Simulation summary

Pd2In3 [P-3m1], biaxial ε∥ = -1.2%, (0001) plane / DFT-PBEsol / average volume per atom: 19 Å^3/atom
FeSi5 [I4/mcm] / DFT (r2SCAN) / DOS near EF (about ±0.4 eV): 0.452 states/eV per atom
V3RuNi3Si5 [R3m] / DFT (r2SCAN) / total magnetic moment per atom: 0.2 Bohr magnetons per atom
Ga5P2AsSb2 [I-4m2] / DFT (r2SCAN) / unit cell dimension a: 4.079 Å / lattice parameter c: 28.84 Å / D_calc: 5.045 g/cc / mean nearest-neighbour distance: 2.477 Å